According to optB86b-vdW, Au5Ni [P2/m] has an average DOS within approximately ±0.2 eV of the Fermi level of 0.467 states/eV per atom. According to r2SCAN, hcp ruthenium metal (under +3.38% shear between [1-100] and [0001]) has an average DOS within approximately ±0.2 eV of the Fermi level of 0.797 states/eV per atom, an average band velocity magnitude at EF of 6.605 10⁵ m/s, a strain energy of 9.730 meV per atom and a shear stress σs of 6.729 GPa. At the HSE06 level, aluminum diboride [P6/mmm] (under +1.2% shear between [11-20] and [1-100]) shows an average DOS within approximately ±0.2 eV of the Fermi level of 0.107 states/eV per atom. At the r2SCAN-L level, AlBaO3 [Pm-3m] shows an average DOS within approximately ±0.2 eV of the Fermi level of 1.000 states/eV per atom. In the lab, Co2MnSi (Fm-3m) shows an ordered moment of 3.6 μB (L21, for Mn). At the PBEsol level, full-Heusler Co2MnSi shows an average DOS within approximately ±0.2 eV of the Fermi level of 0.302 states/eV per atom, an average band velocity magnitude at EF of 5.132 10⁵ m/s, a spin polarization ratio near the Fermi energy of 97.58 % and a maximum local spin moment of 2.932 μ_B. At the PBEsol level, ZnZr4Hf [P4/mmm] (biaxially strained by -1.5% in the (100) plane) shows an average DOS within approximately ±0.2 eV of the Fermi level of 1.191 states/eV per atom, a strain energy of 4.549 meV per atom and an avg. in-plane stress (+ = tension) of -2.370 GPa. At the AM05 level, hexagonal tantalum disilicide shows an average DOS within approximately ±0.2 eV of the Fermi level of 0.368 states/eV per atom. According to PBEsol, Ta5Ti2 [R-3m] has an average DOS within approximately ±0.2 eV of the Fermi level of 1.651 states/eV per atom. According to r2SCAN, purple gold (AuAl2) (biaxially strained by -2% in the (111) plane) has an average DOS within approximately ±0.2 eV of the Fermi level of 0.285 states/eV per atom, an average band velocity magnitude at EF of 11.01 10⁵ m/s, a strain energy of 8.560 meV per atom and an avg. in-plane stress (+ = tension) of -4.006 GPa. According to PBEsol+SOC, HgZr2Mo [P4/mmm] has an average DOS within approximately ±0.2 eV of the Fermi level of 0.792 states/eV per atom and an average band velocity magnitude at EF of 3.556 10⁵ m/s. According to LDA, Ag3Pt2 [I4/mmm] has an average DOS within approximately ±0.2 eV of the Fermi level of 0.492 states/eV per atom. At the HSE12s level, PSe2 [R-3m] shows an average DOS within approximately ±0.2 eV of the Fermi level of 0.404 states/eV per atom.